Computed values

With HSE06, we obtain for HfSe in I4_1md, #109 a calculated E_g (direct) of 0.25 eV and a calculated band gap including spin-orbit coupling of 0.00 eV.

Calculations on KBiF6 in P4_2/mcm, #132 with HSE06 yield a calculated E_g (direct) of 5.35 eV, a calculated band gap including spin-orbit coupling of 5.40 eV and a calculated E_g^dir (with SOC) of 5.40 eV.

With HSE06, we obtain for Yb2Co(SO4)2(TeO3)2 in P-1, #2 a calculated E_g (direct) of 3.67 eV.

Calculations on C8H4F4O in P2_1/c, #14 with r2SCAN+rVV10 yield a calculated E_g (direct) of 3.11 eV.

With r²SCAN, we obtain for PtSbP in P2_13, #198 a calculated E_g (direct) of 0.96 eV and a calculated band gap including spin-orbit coupling of 0.44 eV.

Calculations on C6H16Cl2CuN8O2S2 in P2_1/c, #14 with r2SCAN+rVV10 yield a calculated E_g (direct) of 1.32 eV.

Calculations on Tl2BiNpS4 in P2/m, #10 with HSE06 yield a calculated E_g (direct) of 0.96 eV.

With HSE06, we obtain for Fr3Pu2Cl8 in P-1, #2 a calculated E_g (direct) of 0.58 eV.